Calculated properties

clean Cu(111), surface Cu atom (bonded to 9 Cu, and to N of the adsorbate; 0.1 Å above the adsorbate-free surface's top heavy atom; one of 2 alike) beside intact adsorbed Me2NNH2, coverage 1.14 per nm² / r²SCAN on r²SCAN+rVV10 geometries / net Bader charge of the copper atom in the ground state 0.12 e / net Bader charge of the core-ionized copper atom, core-hole charge included 0.62 e / spread of the Cu 2p3/2 initial-state shifts across like atoms (highest minus lowest) 0.08 eV